crystal	theory	remark	compensating charge density (log10 of the value in cm⁻³)
SnSe, doped with 10^17.5 cm⁻³ Na, grown at 300 °C with anion share 1	VASP (PBEsol)	an upper limit	12
MoS2 incorporating 25% WS2 and 10^18.5 tantalum atoms per cm³, grown at 800 °C with anion share 0.6 under a hydrogen pressure of 10^−4 bar and subsequently heat-treated at 675 °C	our DFT code (r2SCAN)	hydrogen from H2 or its compound with the anion, whichever gives it the lower chemical potential; an upper limit	12
GaSb, doped with 10^18.83 cm⁻³ Be, grown at 400 °C with anion share 0.6	our DFT code (r2SCAN)	an upper limit	12
SnS doped to 10^18.46 cm⁻³ with sodium and grown at 310 °C with the anion chemical potential a fraction 1 of the way from the anion-poor to the anion-rich limit	our DFT code (r2SCAN)	an upper limit	12